DFT results

random fcc Ir0.75Rh0.25 solid solution
functional: DFT (r2SCAN)
mean Bader charge per Ir atom: -0.03 e
mean Bader charge per Rh atom: 0.10 e